Computed values

At the r2SCAN level, an O vacancy near the interface of monoclinic HfO2(001) on amorphous SiO2 (defect depth 0.7 Å from interface 1, host m-HfO2) (remark: one site in one model; shallow levels aren't counted; the defect moves or rebonds away from this site; its rebonding leaves an atom further out short of a bond) shows a stable charge with the Fermi level at the CBM of monoclinic HfO2 of -2 e.